Simulation summary

DFT-PBEsol run on Pb2Zn2S3Se [P3m1] finished: effective mass of electrons = 0.70 m0